At the ωB97X-D3(BJ) level, the product complex (PC) for the ligand exchange SiH$_2$I$_2$(g) + Al(C$_2$H$_5$)$_3$(g) → SiH$_2$ICH$_2$CH$_3$(g) + Al(C$_2$H$_5$)$_2$I(g) (singlet state) shows a r(Al–I) for the bond made in the reaction of 2.51 Å and a Mayer bond order of the new Al–I bond made by the reaction of 1.01.